First-principles data

formula; space group; system; theory; remark; result
N in place of one Al atom in the top plane of the Al-terminated Al3Ti(110) surface; -; N relaxes off the site; rev-vdW-DF2; -; "N z-coordinate relative to the top atoms of the clean slab (positive towards vacuum) -0.97 Å; off-site displacement of N 1.56 Å; distance from the nitrogen atom to its nearest aluminum neighbor 1.92 Å; distance from the nitrogen atom to its nearest titanium neighbor 1.96 Å; net charge on nitrogen (Bader partitioning) -2.22 e; maximum atomic displacement d_max in the host 0.19 Å"
orthorhombic Hf0.5Zr0.5O2 between W(001) electrodes with 6.0 more O per nm²; -; "Hf atom (bonded to 6 O at 2.01 to 2.15 Å; 3.1 Å into the orthorhombic Hf0.5Zr0.5O2 from the electrode's outer plane that the polarization points away from) in a stack"; LAK ΔSCF on r2SCAN geometries; "atoms' shifts narrowly missed their lab check; one small model of the interface; the stack has a lower, rebuilt form; the shift's zero is unsure by a few tenths of an eV; the frozen core made Hf's shifts 21% too large in test molecules"; Hf 4f BE shift (vs. mean line in orthorhombic Hf0.5Zr0.5O2, 3–5.5 Å from the metal) -0.12 eV
TiO2 with a rutile-type crystal structure; -; (110) film strained 25% of the way to the lattice of MoO2, space group Imma, the ideal rutile cell's axes a ≤ b; r2SCAN+rVV10; not checked against measurements; "length of lattice vector a 4.626 Å; b-axis lattice constant 4.626 Å; cell length c 2.908 Å; unit-cell volume per formula unit (V/Z) 31.11 Å³; maximum angular distortion of the unit cell from 90° 0.6 deg"
amorphous indium gallium zinc oxide with an atomic ratio of In:Ga:Zn = 2:1:2; -; "O atom (bonded to 1 In and 3 Ga; 2.80 Å from the defect) at an O vacancy holding one H (charge -1; as H on metal; the missing O was bonded to 1 In, 1 Ga and 1 Zn; nearest metals Ga at 1.9 Å, Zn at 1.9 Å, In at 2.2 Å, In at 3.5 Å and Ga at 3.5 Å)"; r2SCAN; "not checked against measurements; a learned potential made the glass; it may ionize in a larger cell; metals trap two of the electrons, and in HSE06 such forms are almost never as stable as charge +1; without the cell's charged background, about 0.2 eV higher per unit of positive charge; with the core hole its sign may differ"; "initial-state ΔBE(O 1s) vs. the O mean in the defect-free film 0.34 eV; initial-state O 1s core-level binding energy shift relative to the same atom in the defect-free structure -0.06 eV"
orthorhombic HfSi2; Cmcm; Si interstitial, in an interstitial hole (non-split), lowest formation energy among the sites found; PBEsol + dilute-defect thermodynamics; not checked against measurements; "effective defect formation energy E_f,eff from the local Arrhenius slope of concentration at 300 °C, stoichiometric compound 3.49 eV; effective formation energy at 300 °C with 0.2 at.% excess Hf 4.32 eV; effective formation energy at 300 °C with 0.2 at.% excess Si 3.08 eV"
non-crystalline HfO2 with 6.7 surface OH groups per square nanometer; -; "tricarbonyl(trimethylenemethane)ruthenium adsorbed on a full inhibitor layer of aniline (bound by aniline + OH* → C6H6N* + H2O; 4.2 per nm²), less one molecule per cell,, 1.19 nm² periodic slab, gas held at 10 Pa"; transition-state theory on ωB97M-V//r2SCAN+rVV10; "not checked against measurements; one patch of a glass that a learned potential made; with estimated vibrations"; log₁₀ of the equilibrium fractional surface coverage of the undissociated molecule at 250 °C, reactions excluded -7.8
P42/mnm phase of SnO2 in which niobium substitutes for 2.08% of the tin atoms (5.7×10²⁰ dopants per cm³); -; periodic dopants in charge state q = 0, undoped lattice parameters from r2SCAN, w/o SOC; r2SCAN; "not checked against measurements; dopant states pin the Fermi level, so the carrier count is an estimate"; EF − EC 0.813 eV
amorphous In-Zn mixed oxide with a molar In-to-Zn ratio of 2:1; -; "In atom (neighbours O at 2.07, 2.08, 2.11, 2.27 and 2.35 Å; nearest metal In at 2.94 Å; 2.29 Å from the defect) at an O vacancy (charge +1; the missing O was bonded to 4 In; nearest metals In at 2.0 Å, In at 2.3 Å, In at 2.4 Å, In at 2.8 Å and Zn at 3.7 Å)"; r2SCAN; "not checked against measurements; a learned potential made the glass; the structure isn't a minimum in HSE06; it may ionize in a larger cell; this method's Ga and In couplings were 30 to 70% too small in two measured radicals; the isotropic part lacks core polarization; this form is never the stable one in HSE06"; "A_iso(¹¹⁵In) 51.4 MHz; A_min(¹¹⁵In) (hyperfine principal value of smallest magnitude) 44.0 MHz; ¹¹⁵In A-tensor principal value (middle by absolute value) 45.3 MHz; ¹¹⁵In HFCC (largest-magnitude principal component) 64.9 MHz"
an isolated pair of neutral H and Mn atoms; -; lowest electronic state found, relative to the separate atoms; scalar-relativistic ωB97M-V; not checked against measurements; "interaction potential at an internuclear distance of 0.05 Å 5047.4 eV; interaction potential at an internuclear distance of 0.07 Å 3203.7 eV; interaction potential at an internuclear distance of 0.1 Å 1902.5 eV; interaction potential at an internuclear distance of 0.125 Å 1346.0 eV; interaction potential at an internuclear distance of 0.15 Å 1002.4 eV; interaction potential at an internuclear distance of 0.2 Å 608.5 eV"
methylated amorphous SiO2 (a model of SiOCH), with 2.8 Si-CH3 and 1.4 OH per nm²; -; "reaction C6H15Si* + H2 → C6H16Si + H* at a full inhibitor layer of butyl(dimethylamino)dimethylsilane (bound by SiMe2(nBu)(NMe2) + H* → SiC6H15* + C2H7N; 0.7 per nm²), 1.45 nm² cell"; r2SCAN+rVV10; "one patch of a glass that a learned potential made; the slab may have a lower form"; "dTS(Si–H) of the bond formed in the reaction 1.75 Å; dTS(H–O) of the bond formed in the reaction 1.31 Å; transition-state distance of the cleaved H-H bond 0.92 Å; Si–O separation at the saddle point for the bond that breaks 2.09 Å; lower bound on the magnitude of the imaginary vibrational frequency at the transition state 925 cm^-1; zero-point energy of the transition state less that of the separated reactants 0.11 eV"
HCN* → CN* + H* on Ni(111); -; -; r2SCAN+rVV10//rev-vdW-DF2; not checked against measurements; reaction energy relative to isolated adsorbed species, without coadsorbate interactions -0.06 eV
diamond-cubic Ge; Fd-3m; N on Ge's site, in its lowest form at each charge; r2SCAN; -; "charge-state transition level (0/−1) referenced to the VBM 0.25 eV; pressure dependence of the (0/-1) level above EV, d(ET − EV)/dP 19 meV/GPa; ∂(E_CBM − ε(0/-1))/∂P 27 meV/GPa"
tetragonal Ti2Ga3; P4/m; r2SCAN-relaxed structure; PBEsol + Boltzmann transport with a constant mean free path; "the same calculation in r2SCAN missed its lab check; the mean Hall coefficient's sign depends on the scattering that is assumed"; "ordinary low-field Hall coefficient RH for B ∥ a at 295 K (negative for electrons) 2.34 ×10⁻¹⁰ m³/C; 295 K low-field ordinary Hall coefficient (B along c, electrons negative, holes positive) -1.20 ×10⁻¹⁰ m³/C; direction-averaged ordinary low-field Hall coefficient RH at 295 K (negative for electrons) 1.16 ×10⁻¹⁰ m³/C"
bare Cu(111); -; "surface Cu atom (bonded to 9 Cu, and to F of the adsorbate; level with the adsorbate-free surface's top heavy atom; one of 4 alike) beside reacted F2 (split into 2 × F (on Cu)), coverage 1.14 per nm²"; r2SCAN+rVV10; other products may be lower; "shortest Cu–Cu bond length 2.45 Å; maximum Cu–Cu bond length 2.67 Å; distance from surface Cu to the bonded F atom of the adsorbate 2.01 Å"
sapphire (Al2O3); -; N–vacancy complex (N_O–V_O), charge +2, spin 1/2, about C1 symmetry, nucleus: O with 4 Al at 1.86 to 2.03 Å, 2.5 Å from the atom with the most spin; DD-PBE0 on HSE06 geometries; -; "isotropic part of the ¹⁷O hyperfine tensor -10.7 MHz; ¹⁷O dipolar hyperfine coupling T (A∥ = a_iso + 2T) -4.98 MHz; ¹⁷O quadrupolar coupling constant CQ 2.06 MHz; net spin within the atom's Voronoi cell 0.025 electrons"
cubic (zinc blende) Al0.67Sc0.33N with 18.8 cation% substitutional Ca and compensating N vacancies (6.25% of N sites); -; zero stress, one Al23Sc16Ca9N45 special quasirandom structure (SQS); LDA; the same calculation in HSE06 missed its lab check; computed band gap (counting any defect levels) 1.14 eV
a-InGaZnO4 at a low density of 4.75 g/cm³; -; "O vacancy (charge +1; the missing O was bonded to 3 In; nearest metals In at 2.2 Å, In at 2.3 Å, In at 3.0 Å, Zn at 3.2 Å and In at 3.7 Å)"; HSE06 on r2SCAN geometries; "not checked against measurements; a learned potential made the glass; this form is never the stable one in HSE06"; "overall ESR hyperfine broadening from In, Ga and H nuclei (standard deviation σ) 278.0 mT; square root of the second central moment of the full EPR spectrum due to In, Ga and H hyperfine interactions without the nucleus contributing most 166.7 mT; fractional spin participation ratio in a supercell of approximately 170 atoms 0.062"
gaseous BCl2(NMe2); -; name: dichloro(dimethylamino)borane; CCSD(T)//ωB97X-D3(BJ); -; vertical ionization potential 9.73 eV
hydroxylated β-Ga2O3(010) with 5.8 terminal and 5.8 bridging OH/nm²; -; "reaction O-H* + O-GaMe2* → (O)2GaMe* + CH4 (later ligand exchange; following O-H* + GaMe3 → O-GaMe2* + CH4; the grafted Ga is bonded to one O and one OH of the surface), 1.37 nm² slab cell"; r2SCAN+rVV10; -; r(Ga-O), bond formed, in the product geometry 1.95 Å
amorphous indium gallium zinc oxide with an atomic ratio of In:Ga:Zn = 3:1:2; -; "In atom (bonded to 6 O; 3.38 Å from the defect) at interstitial H (charge -1; as a hydroxyl; nearest metals Zn at 2.3 Å, Zn at 2.5 Å, In at 2.8 Å, In at 2.8 Å and Zn at 2.9 Å)"; HSE06 on r2SCAN geometries; "such values missed their lab check, which had only other elements; a learned potential made the glass; it may ionize in a larger cell; metals trap two of the electrons, and in HSE06 such forms are almost never as stable as charge +1"; ¹¹⁵In NQCC (C_Q) 244 MHz
face-centered cubic Co; -; Ta at a substitutional site; RPBE; this method missed its lab check; diagonal component of the isotropic elastic dipole tensor, P11 = P22 = P33 (positive for lattice expansion) 7.1 eV
otherwise H-passivated (11-20) surface of 4H-SiC; -; "band of the rock of SiH3 bonded to C (mixed with the motion of the slab's own bonds; the higher in wavenumber of 2 such; one mode per cell) at the reacting site after the step SiH4(g) → SiH3* + H* (at two bonded surface atoms (bare Si and bare C)), lateral cell size 1.1 nm²"; r2SCAN+rVV10; "not checked against measurements; the product may have lower forms"; IR intensity per cell with the field normal to the surface 0.0 km/mol
amorphous indium gallium zinc oxide with an atomic ratio of In:Ga:Zn = 5:1:3; -; In atom (bonded to 6 O at 2.03 to 2.50 Å), no defects, quench #2; r2SCAN; "such values missed their lab check, which had only other elements; a learned potential made the glass"; "¹¹⁵In NQCC (C_Q) -336 MHz; EFG asymmetry parameter η 0.67"
polar orthorhombic (Pca21) Hf0.5Zr0.5O2 with Sc on 6.25% of the cation sites and compensating vacancies on 1.56% of the O sites; -; clamped to the polar phase's (111) plane at -2% biaxial strain, in its own lowest orientation, one quasi-random Hf15Zr15Sc2O63 cell; LDA; not checked against measurements; total energy difference with respect to the Pca2_1 ferroelectric film -1.0 meV per formula unit